At the r2SCAN level, a neutral vacant In site (Vac_In) in AlGa2InAs4 (space group C2/m, monoclinic) (32-atom supercell) shows a N(E) within ~0.4 eV of EF of 0.387 states/eV per atom. According to r2SCAN, substitutional Sn on the In site (Sn_In) in Bi2AlIn (space group I-42d, tetragonal) (1/8 substitution) has an a of 6.597 Å, a c of 13.06 Å, an average distance from the dopant site to its 4 nearest neighbors of 2.972 Å and a change in average atomic volume of 0.819 %. According to PBEsol, ZnNiPd2 (space group Fm-3m, cubic) has a M_tot per cell of 4.551 μ_B and a maximum site-projected spin moment of 0.489 μ_B. According to SCAN, In6PAs5 (space group Cm, monoclinic) (remark: doubtful: it includes the strain energy of another functional's geometry) has a formation energy from the elements of -0.34 eV/atom. According to HSE06, Ru2HoGe2 (space group I4/mmm, tetragonal) has a calculated VBM–CBM gap of 0.00 eV. According to r2SCAN, a neutral Al-on-Co antisite (Al_Co) (site 1 of 3) in Al2Co5Ir (space group Amm2, orthorhombic) (32-atom supercell) has a N(E) within ~0.4 eV of EF of 0.637 states/eV per atom, a near-EF spin polarization of -50.73 %, a M_tot per cell of 31.77 μ_B and a maximum site-projected spin moment of 2.141 μ_B. According to HSE06, a neutral Hg-on-Cd antisite (Hg_Cd) (next to 2 S and 2 Te) in HgCdSTe (space group Pm, monoclinic) (24-atom supercell) has a calculated widest gap in the density of states around EF of 0.352 eV and a calculated HOMO-LUMO gap of 0.352 eV. At the r2SCAN level, Au6PdMg2 (space group C2/m, monoclinic) shows a N(E) within ~0.4 eV of EF of 0.276 states/eV per atom. At the r2SCAN level, the (0 1 0) facet of AgBaF5 (space group P-1, triclinic) (13.5 Å thin film) shows a mean nearest-neighbour distance of 2.090 Å, a vertical distance between the film's topmost and bottommost nuclei of 12.99 Å and a minimum distance between any two atoms of 1.879 Å. According to vdW-DF-cx, the (1 0 1) facet of Ni4IrSc5 (space group P4/mmm, tetragonal) (9.2 Å thin film) has a workfunction of 2.92 eV. According to rMS-RPBEl, the (1 1 0) facet of Cu8Ir (space group I4/mmm, tetragonal) (10.8 Å thin film) (remark: doubtful: it includes the strain energy of another functional's geometry) has a specific surface energy of 1.58 J/m^2. At the HSE06 level, substitutional Bi on the Te site (Bi_Te) (site 1 of 5) in ZnCd2MgTe4 (space group C2, monoclinic) (1/16 substitution) (remark: doubtful: it includes the strain energy of another functional's geometry) shows an energy of substitution of 2.52 eV. At the SCAN level, WIr3O8 (space group Immm, orthorhombic) shows a calculated VBM–CBM gap of 0.00 eV. According to r2SCAN, a neutral vacant Hf site (Vac_Hf) in HfPbK2Se4 (space group P2/m, monoclinic) (32-atom supercell) has an average displacement of first-nearest-neighbor atoms away from the defect site of 0.351 Å and a largest displacement of a host atom of 0.394 Å. According to LDA, the (0 0 1) facet of NiIr2 (space group Pnma, orthorhombic) (7.9 Å thin film) (remark: doubtful: it includes the strain energy of another functional's geometry) has a specific surface energy of 3.30 J/m^2. At the HSE06 level, Zr2TiGeO8 (space group Imm2) shows an a of 6.607 Å, a b-axis lattice constant of 6.624 Å, a c of 6.178 Å, a ρ of 5.294 g/cc, a mean nearest-neighbour distance of 1.932 Å and a minimum distance between any two atoms of 1.868 Å.